Compound, Symmetry, System, Method, Remark, Result
AgAl3Ti2, P63/mmc, -, optB86b-vdW+SOC, -, D(E) averaged from about 0.4 eV below to about 0.4 eV above E_F 0.826 states/eV per atom; maximum site-projected spin moment 0.340 Bohr magnetons; largest orbital moment magnitude on any atom 0.004 Bohr magnetons
Sb2Se2Te, R-3m, uniaxially strained by -2% along [11-20], rVV10, -, strain energy per atom 2.106 meV atom⁻¹; tension-positive uniaxial stress -1.132 GPa
C10H6Br2N2O4, P-1, pressurized to 1 GPa, HSE06+D3, -, theoretical direct band gap 2.333 eV
MnNiO8Sb2, Cmmm, -, r²SCAN, doubtful, theoretical band-gap energy 0.36 eV